Calculated properties

formula; case; theory; remark; ΔE_seg from a substitutional site in bulk NiSi2 (negative = attractive) [eV]
Al occupying a Si site at the coincidence-site-lattice Σ5 (210)[001] symmetric tilt boundary in fluorite NiSi2; substituting for Si 2.3 Å from the boundary plane, one solute atom per 1.30 nm²; r2SCAN; not checked against measurements; 0.04